{"compound": "LaP", "space_group": "P63/mmc", "system": "temperature: 300", "method": "Boltzmann equation in r2SCAN", "average phonon broadening relative to mode frequency at 300 K from the BTE with the r2SCAN functional [%]": 1.70, "off-diagonal share of the lattice thermal conductivity at 300 K from r2SCAN Boltzmann transport [%]": 5.00}
{"compound": "orthorhombic Cs2CuSbSe4", "space_group": "Fddd", "system": "temperature: 300", "method": "Boltzmann equation in r2SCAN", "average phonon broadening relative to mode frequency at 300 K from the BTE with the r2SCAN functional [%]": 13.81}
{"compound": "rhombohedral InScSe2", "space_group": "R-3m", "system": "temperature: 300", "method": "Boltzmann equation in r2SCAN+rVV10", "average phonon broadening relative to mode frequency at 300 K from the BTE with the r2SCAN functional [%]": 18.65}
{"compound": "hexagonal Be2C2Mo", "space_group": "P6_3/mmc", "system": "temperature: 300", "method": "Boltzmann equation in r2SCAN", "average phonon broadening relative to mode frequency at 300 K from the BTE with the r2SCAN functional [%]": 0.30, "off-diagonal share of the lattice thermal conductivity at 300 K from r2SCAN Boltzmann transport [%]": 0.00}